First-principles data

DFT-r2SCAN run on Zr3InS (Cmcm) finished: R at λ = 450 nm = 48 %, R at λ = 550 nm = 50 %, R at λ = 633 nm = 52 %, R at λ = 650 nm = 52 %
DFT-r2SCAN run on Zr3TiPd2 (P4mm) finished: computed band gap = 0.00 eV